Simulation summary

r2SCAN meta-GGA gives Li2CaGd3Ru2O12 in No. 1 a mean atomic volume of 11 A^3/atom. RPBE gives Hf4BN2 (10-17) in No. 166 (remark: on (10−17), next to Hf, at a higher saddle than the lowest, with the bond at 1.87 Å) a CO dissociation TS energy (RPBE) of -1.536 eV. HSE06 hybrid DFT predicts that Cu2HgGeSe2S2 in No. 5 has a calculated lowest direct bandgap of 0.76 eV and a bandgap calculated with spin–orbit coupling (SOC) of 0.74 eV. r2SCAN meta-GGA gives SrAcRh in No. 59 a mean atomic volume of 37 A^3/atom.